DFT results

r²SCAN run on Ti2V2Ir(110) surface (space group I4/mmm), 6.4 Å thick film finished: mean distance to the nearest neighbour = 2.545 Å, distance between the film's outermost nuclei = 4.398 Å, shortest distance between two atoms = 2.444 Å
PBEsol run on Sr3AsSb(100) surface (space group Pmmn), 7.1 Å thick film finished: surface energy = 0.77 J/m²
SevenNet-0 (machine-learned potential) run on Nb6Ni7(10-11) surface (space group R-3m), 4.1 Å thick film finished: surface energy = 2.21 J/m²
MACE-MPA-0+D3(BJ) (machine-learned potential) run on LiTiSi2O6 pyroxene(110) surface, 12.6 Å thick film finished: surface energy = 0.89 J/m²
SG4 run on Sr2ZrSnO6(010) surface (space group P21/c), 11.5 Å thick film finished: electron affinity = 2.90 eV
HSE06 run on Sc2VAsO8 (space group I-4m2) finished: volume = 11.7 Å³ per atom
WC run on In2Ga5As2Sb5 (space group Imm2), neutral As-on-Sb antisite (next to 4 Ga), 28-atom cell finished: computed gap between filled and empty levels = 0.000 eV
HSE06 run on Ru3PtAl4(11-20) surface (space group R-3m), 6.3 Å thick film finished: work function = 4.75 eV
HSE06 run on Co4InO8 (space group F-43m) (remark: doubtful: the run may have ended in a false, metastable or unconverged electronic or spin state) finished: density of states within about 0.4 eV of the Fermi level = 0.320 states/eV per atom, spin polarisation near the Fermi level = -91.28 %, largest spin moment on one atom = 0.151 μB
PBEsol run on Ba3FeSb2O6 (space group P-3m1) (remark: not the ground state) finished: lowest optical phonon at the zone centre (negative if imaginary) = 87.31 cm⁻¹
HSE06+BSE run on ZnTa2O6 (space group C2/m) finished: binding energy of the lowest direct exciton = 0.770 eV, energy of the lowest bright exciton = 4.933 eV, refractive index at 589 nm with excitons = 2.105
PBEsol run on ZrCoSi (space group P4/nmm) finished: energy of formation = -0.92 eV per atom
HSE12s run on TaW5(100) surface (space group C2/m), 9.5 Å thick film (remark: doubtful: it includes the strain energy of another functional's geometry) finished: surface energy = 4.59 J/m²
r²SCAN run on Sr2Au (space group Pnnm), neutral Vac_Au, 24-atom simulation cell finished: density of states within about 0.4 eV of the Fermi level = 0.702 states/eV per atom
r²SCAN run on Sc6PtSn2 (space group P31m), neutral Vac_Sc (14-fold site), 27-atom simulation cell finished: density of states within about 0.4 eV of the Fermi level = 1.064 states/eV per atom
SevenNet-l3i5 (machine-learned potential) run on RuIr5Ga4 (space group P4/mmm) finished: bulk modulus = 254 GPa
PBEsol+DMFT run on Cr4NiGaS8 (space group F-43m) finished: largest lasting moment of a d shell in the paramagnet = 2.972 μB, largest instantaneous moment of a d shell = 3.224 μB
HSE06 run on TiC2O6 (space group P21/c), Bi_Ti, 1 out of 4 finished: computed widest gap near the Fermi level = 1.798 eV, computed gap between filled and empty levels = 1.059 eV, net spin moment of the cell = 1 μB, largest spin moment on one atom = 0.136 μB
HSE06 run on Tc2P3 (space group C2/m), (100) surface, 10.2 Å film finished: work function = 5.19 eV
LDA run on CsC2N5(001) surface (space group C2/c), 6.0 Å thick film finished: computed band gap = 4.38 eV
r²SCAN run on HfVO4 (space group P2/c), neutral Li_i, 24-atom simulation cell finished: computed widest gap near the Fermi level = 1.506 eV, computed gap between filled and empty levels = 0.000 eV
rev-vdW-DF2 run on Cs2PbPdCl6 (space group Fm-3m) finished: density of states within about 0.4 eV of the Fermi level = 0.368 states/eV per atom
PBEsol run on ThOsSi3(100) surface (space group I4mm), 12.6 Å thick film finished: work function = 4.21 eV
HSE06 run on Mn4GaAl5 (space group C2/m) finished: net moment = 1.32 μB per atom
r²SCAN run on Sn4GeTe5(11-20) surface (space group R-3m), 8.8 Å thick film finished: electron affinity = 3.97 eV
PBEsol run on Y6AsSe5 (space group C2/m), neutral O interstitial, 36-atom cell finished: density of states within about 0.4 eV of the Fermi level = 0.397 states/eV per atom
PBEsol run on CaAg2In(10-10) surface (space group P63/mmc), 12.3 Å thick film finished: surface energy = 1.03 J/m²
HSE06 run on hP12-WB2 (space group P63/mmc), Au substituting for W, 25% Au finished: density of states within about 0.4 eV of the Fermi level = 0.214 states/eV per atom
r²SCAN run on TlSbO4 (space group Cmmm) finished: energy of formation = -1.25 eV per atom
HSE06 run on NbRh (space group Pmma), Fe_Rh (site 1 of 2), 1 out of 12 finished: substitution energy = 2.76 eV
HISS run on Bi2Sb2S3Se3 (space group Pmc21), sheet, 1 layer finished: computed smallest direct gap = 1.804 eV, hole mass (harmonic mean over directions) = 0.984 m_e
rSCAN run on SrHg3 (space group P63/mmc), Ba_Sr, with 25% barium finished: density of states within about 0.4 eV of the Fermi level = 0.511 states/eV per atom